DFT results

According to r2SCAN+rVV10, the cubic CoSi2 (111)/Mn5Si3-type Ti5Si3 (0001) interface has a work of separation W_sep of 3.48 J/m2, a minimum distance across the interface d_min of 2.32 Å and a work function difference (CoSi2 minus Ti5Si3) of 2.32 eV.
According to r2SCAN with HSE06 band edges, TiSi on a Si (100) substrate, with segregated Ga (remark: this method failed its lab check) has a Schottky barrier height for electrons of 0.56 eV and a Schottky barrier height for holes of 0.56 eV.
According to HSE06+SOC, the interface of InSb with Cd0.25Mg0.75Te, coherently strained to (110)-oriented InSb has a VBO (InSb relative to Cd0.25Mg0.75Te) of 1.301 eV, a theoretical band gap Eg of InSb of 0.077 eV and a theoretical band gap Eg of Cd0.25Mg0.75Te of 2.403 eV.
According to r2SCAN with HSE06 band edges, Pd2As on a BAs (110) substrate (remark: this method failed its lab check) has a Schottky barrier height for electrons of 1.45 eV and a Schottky barrier height for holes of 0.32 eV.
At the r2SCAN level, P in place of Si at the interface of SiO2 on Si(001), rough model (1.69×10¹⁴ per cm²) (remark: another sort of site lies lower; a nearly equal site gives another shift; energies inside the oxide are probably several eV too high; an idealized interface; this method failed its lab check) shows a relative energy (Si site in bulk-like SiO2 vs. main interface site) of 5.03 eV and a relative energy (O site in bulk-like SiO2 vs. main interface site) of 1.30 eV.
At the r2SCAN level, Er3Si5 on Si(111), with segregated Ga shows an interfacial energy of 0.31 J/m2.
At the r2SCAN level, PdSi on ZnO(0001) shows an interfacial energy of -0.41 J/m2.
According to r2SCAN, Gd3Si5 on an AlN (0001) substrate has an interfacial energy of 1.84 J/m2.
At the r2SCAN+rVV10 level, 1L-PtSSe/1L-WTeS shows an adhesion energy of 16.27 meV Å⁻², an interface spacing of 3.418 Å and an interface dipole (ID) of -0.066 eV.
At the r2SCAN+rVV10 level, the wolframite-type InNbO4 (110)/cubic InAs (110) interface shows a work of separation W_sep of 0.62 J/m2, a minimum distance across the interface d_min of 2.06 Å and a dipole-induced potential shift at the interface of 0.16 eV.
According to r2SCAN+rVV10 with HSE06 band edges, body-centered cubic Ta (110) on top of cubic ZnS (110) (remark: this method failed a lab check: a barrier's change between two metals on one substrate) has a Schottky barrier height for electrons of 0.70 eV and a Schottky barrier height for holes of 2.70 eV. In experiments on Ta on ZnS, the Schottky barrier for electrons is 1.1 eV (300 K, n-type, highest reported value).
According to r2SCAN with HSE06 band edges, NbGe2 on CdSe(10-10) (remark: this method failed a lab check: a barrier's change between two contacts on one III–V crystal; this method failed a lab check: a barrier's change between two nitrides or other such compounds on Si or Ge) has a Schottky barrier height for electrons of -0.28 eV and a Schottky barrier height for holes of 1.70 eV.
According to r2SCAN+rVV10, P4132 Nb3Al2C(110) on P21/m ZrS3(001) has a minimum distance across the interface d_min of 2.25 Å and a dipole-induced potential shift at the interface of -0.42 eV.
According to r2SCAN+rVV10 with HSE06 band edges, trigonal La2O3 (0001) with a cubic GaP (111)B overlayer has a VBO (GaP relative to La2O3) of 1.92 eV and a CBO (GaP relative to La2O3) of -1.15 eV.
According to r2SCAN, crystalline MoWC2 on amorphous Al2O3 with 4.5 O/nm² between them (remark: a learned potential made the glass) has a work function of the separated electrode of 5.282 eV.
At the r2SCAN level, a film of crystalline YZrN2 on a-Al2O3, with 7 interfacial O atoms per nm² (remark: a learned potential made the glass; this method failed its lab check) shows an effective metal work function of 6.183 eV.
At the r2SCAN level, RhSn on an O-terminated diamond (100) substrate shows an interfacial energy of -1.75 J/m2.
At the r2SCAN+rVV10 with HSE06 band edges level, Cu2WS4 on GaGeTe (remark: this method failed a lab check: barrier for holes) shows a VBO (GaGeTe relative to Cu2WS4) of 0.969 eV.
At the r2SCAN+rVV10 level, the tetragonal Mo5Si3 (101)/orthorhombic TlF (100) interface shows a minimum distance across the interface d_min of 2.75 Å and a dipole-induced potential shift at the interface of 1.49 eV.
At the r2SCAN+rVV10 with HSE06 band edges level, cubic MnS (100) with a t-ZrO2 (001) overlayer shows a VBO (ZrO2 relative to MnS) of -3.07 eV and a CBO (ZrO2 relative to MnS) of -0.19 eV.
At the r2SCAN+rVV10 level, the orthorhombic PtSi (100)/SnSe (010) (Cmcm) interface shows a minimum distance across the interface d_min of 2.37 Å and a dipole-induced potential shift at the interface of 0.89 eV.
According to r2SCAN+rVV10, the rutile-type IrO2 (110)/L12 ThRh3 (100) interface has a work of separation W_sep of 3.94 J/m2, a minimum distance across the interface d_min of 2.30 Å and a work function difference (IrO2 minus ThRh3) of 2.62 eV.
According to r2SCAN+rVV10, the interface between Al (111) and TeO2 (101) (remark: the interface didn't stay intact) has an equilibrium interface separation deq of -0.25 Å.
At the r2SCAN+rVV10 level, the cubic HfRu (110)/ReO3-type ScF3 (110) interface (remark: this method failed a lab check: work of separation) shows a work of separation W_sep of 1.41 J/m2.
According to r2SCAN, a film of Nb3Zr on a-SiO2 (remark: a learned potential made the glass) has an effective metal work function of 3.661 eV, a work function of the separated electrode of 3.545 eV and a work of separation with slabs frozen at the interface geometry of 2.402 J/m2.
At the r2SCAN+rVV10 with HSE06 band edges level, C2/c MgGeO3(110) on I4/m Ga2Te5(121) shows a VBO (MgGeO3 relative to Ga2Te5) of -2.91 eV and a CBO (MgGeO3 relative to Ga2Te5) of 0.18 eV.
At the r2SCAN+rVV10 level, CuAu(101) on Al2O3(0001) (corundum structure) shows an equilibrium interface separation deq of 2.08 Å.
At the r2SCAN level, BeCu on a F-terminated diamond (100) substrate shows an interfacial energy of -2.39 J/m2.
According to r2SCAN with hybrid band edges, a film of a-Sc0.9Al0.1O1.29N0.14 on 4H-SiC (remark: a learned potential made the glass; this method failed a lab check: barrier for electrons) has a conduction band discontinuity (barrier for electrons) of 0.417 eV.
According to r2SCAN+rVV10 with HSE06 band edges, orthorhombic NiFe2O4 (100) [spinel (110)] with a sulvanite-type Cu3TaTe4 (110) overlayer has a VBO (Cu3TaTe4 relative to NiFe2O4) of 1.23 eV and a CBO (Cu3TaTe4 relative to NiFe2O4) of 0.35 eV.
According to r2SCAN, Os in W at 750 K has a ΔG_seg (bulk → GB) of -1.251 eV, a segregation energy at the most favorable site of -1.722 eV and a volume change per solute atom of -1.646 Å^3.
At the r2SCAN with HSE06 band edges level, Er3Si5 on Si(001), with segregated P (remark: this method failed its lab check; 4f levels left out) shows a Schottky barrier height for electrons of 0.19 eV and a Schottky barrier height for holes of 0.93 eV.